Calculated properties

DFT-PBE gives lead on the zirconium site (PbZr) in Zr2CSe (R-3m) (1 of 14 replaced) a substitutional energy of 4.71 eV.